DFT results

1. CsK4CuO2S (P4/mmm): MACE-MPA-0 (machine-learned potential) formation energy -1.09 eV per atom
2. Li1 Os1 Si1 Ta1 (F-43m, no. 216): PBEsol lowest optical phonon at the zone centre (negative if imaginary) 190.8 cm⁻¹, mean electronic relative permittivity 20.76, mean lattice thermal conductivity at 300 K 27.55 W/(m K), mean lattice thermal conductivity at 300 K with a single isotope of each element 27.92 W/(m K), long-wavelength refractive index (mean over directions) 4.556, birefringence (extraordinary less ordinary index) 0.000
3. A15 V3Pd: PBEsol (remark: without LO-TO splitting) highest zone-center phonon frequency 267 cm⁻¹
4. Ga2 Pd4 Sc1 Zr1 (P-6m2, no. 187): mBEEF calculated band gap 0.00 eV